DFT results

## hexagonal InZnLa [No. 186]
PET-MAD-S 1.6 (machine-learned potential) results
volume: 25.6 Å³ per atom